Computed values

At the r2SCAN level, Ca3Pd7P2 in Cmmm, #65 shows an incompressibility of 107 GPa.